## KNb$_{13}$O$_{33}$ (P1)
r2SCAN results
shear modulus: 64 GPa
Young's modulus: 168 GPa

## Cd$_4$Mg$_{10}$SnTe$_{16}$ (Pma2)
r2SCAN+rVV10 results
shear modulus: 13 GPa
Young's modulus: 34 GPa

## RbAuTi2Nb2O10 (P21/m)
r2SCAN results
shear modulus: 30 GPa
Young's modulus: 79 GPa

## TiVGeSi3 (C2)
PBEsol results
shear modulus: 124 GPa
Young's modulus: 296 GPa

## Lu$_3$Pd$_4$Y$_4$ (I4/mmm)
r2SCAN results
shear modulus: 33 GPa
Young's modulus: 86 GPa

## Ni2CoGa (I4/mmm)
r2SCAN results
shear modulus: 80 GPa
Young's modulus: 211 GPa

## CaCo$_7$Si$_3$ (I4/mmm)
r2SCAN results
shear modulus: 84 GPa
Young's modulus: 212 GPa

## AlAsSZn (Pmn2$_1$)
r2SCAN results
shear modulus: 40 GPa
Young's modulus: 101 GPa

## CsGa$_4$Ge$_2$Pt (P4/mmm)
r2SCAN+rVV10 results
shear modulus: 21 GPa
Young's modulus: 53 GPa

## O$_3$RbW (P6$_3$/mmc)
r2SCAN+rVV10 results
shear modulus: 58 GPa
Young's modulus: 148 GPa

## Ca2Al2O5 (Pmna)
r2SCAN results
shear modulus: 89 GPa
Young's modulus: 223 GPa

## AlInSb$_2$ (Pmc2$_1$)
r2SCAN+rVV10 results
shear modulus: 26 GPa
Young's modulus: 68 GPa

## Ca$_3$NO$_3$Y (I$\bar{4}$2m)
r2SCAN results
shear modulus: 84 GPa
Young's modulus: 204 GPa

## TiCoGe (Pnma)
r2SCAN results
shear modulus: 74 GPa
Young's modulus: 193 GPa

## Ca$_3$UO$_6$ (tricalcium uranate) (P2$_1$/c)
r2SCAN results
shear modulus: 53 GPa
Young's modulus: 137 GPa

## Hg$_2$SSe$_3$Zn$_2$ (C2)
r2SCAN+rVV10 results
shear modulus: 21 GPa
Young's modulus: 56 GPa